Computed values

According to r2SCAN, LiPb2SbS4 (Imma) has an ε2 at 0.5 eV excluding the intraband (Drude) term of 2.8, an ε2 at 0.75 eV excluding the intraband (Drude) term of 3.7, an ε2 at 1 eV excluding the intraband (Drude) term of 5.6, an ε2 at 1.25 eV excluding the intraband (Drude) term of 8.0, an ε2 at 1.5 eV excluding the intraband (Drude) term of 11 and an ε2 at 2 eV excluding the intraband (Drude) term of 17.

At the r2SCAN+rVV10 level, Sr2Sb2S5 (Ima2) shows an effective electron mass in the b direction of 0.15 m_0, an electron effective mass along c of 0.19 m_0 and an electron effective mass me* along the a direction of 2.8 m_0.

According to r2SCAN, Sr2Ni3PdGe4 (P-4m2) has an ε2 at 3 eV excluding the intraband (Drude) term of 6.7 and an ε2 at 5 eV excluding the intraband (Drude) term of 6.8.

According to GW (G0W0 from r2SCAN), KOH (P21/c) has a theoretical direct band gap of 7.20 eV, a VBM quasiparticle weight Z of 0.79 and a CBM quasiparticle weight Z of 0.87.

According to r2SCAN, Sr2Ru12P7 (P-6) has an electronic DOS at the Fermi energy of 0.50 per eV per atom.

At the r2SCAN level, ZrTi2NiPd3As4 (Pm) shows a per-atom electron population of the occupied Pd(4d) states of 9.2, a mean energy of the filled palladium 4d states measured from the Fermi level of -3.81 eV, a per-atom electron population of the occupied As(4s) states of 1.6, a mean energy of the filled arsenic 4s states measured from the Fermi level of -12.08 eV, a per-atom electron population of the occupied As(4p) states of 3.8 and a mean energy of the filled arsenic 4p states measured from the Fermi level of -4.18 eV.

At the r2SCAN+rVV10 level, Th(HPO3)2 (P-3m1) shows an electron eff. mass (ab plane) of 5.1 m_0 and an electron effective mass along c of 7.2 m_0.

According to r2SCAN+rVV10, Y8Si3PTe3 (R-3m) has a heat of formation of -1.26 eV atom⁻¹.